r2SCAN+rVV10 run on barium bismuth oxide (Ba3Bi2O) [Cmcm] finished: states at the Fermi level per eV per atom of its element (Ba 5d) = 0.069, states at the Fermi level per eV per atom of its element (Bi 6s) = 0.012, states at the Fermi level per eV per atom of its element (Bi 6p) = 0.41, states at the Fermi level per eV per atom of its element (O 2p) = 0.008
r²SCAN run on Ni3Cu intermetallic [P-6m2] finished: interband ε2 (3 eV) = 9.8, interband ε2 (5 eV) = 4.5
r²SCAN run on Rb2Pt(H2O2)(CN)4 [C2/c] finished: energy of formation = -0.3 eV/atom
r²SCAN run on Zr10Si3Sb3 [P-62m] finished: plasma frequency = 2.58 eV, rms Fermi velocity = 3.16 ×10⁵ m/s, resistivity times mean free path = 25.8 ×10⁻¹⁶ Ω m², lowest plasma frequency = 1.59 eV, highest plasma frequency = 3.86 eV, resistivity times mean free path along best axis = 13.1 ×10⁻¹⁶ Ω m²
r²SCAN run on Bi2CuPtO6 [P21/c] finished: elastic constant (C46) = 1.6 GPa
r²SCAN run on neodymium cobalt gallium sulfide (Nd3CoGaS7) [P63] finished: mean Bader basin volume (Nd) = 18.7 Å³, mean Bader basin volume (Co) = 10.8 Å³, mean Bader basin volume (Ga) = 11.7 Å³, mean Bader basin volume (S) = 26.4 Å³
r2SCAN+U run on FeTi3(PO4)6 [R3] finished: mean Bader basin volume (Fe) = 7.3 Å³, mean Bader basin volume (Ti) = 6.7 Å³, mean Bader basin volume (P) = 2.8 Å³, mean Bader basin volume (O) = 16.3 Å³
r²SCAN run on Ba3Zn2Sn2 intermetallic [C2/m] finished: mean interband ε2 from 800 to 2500 nm = 16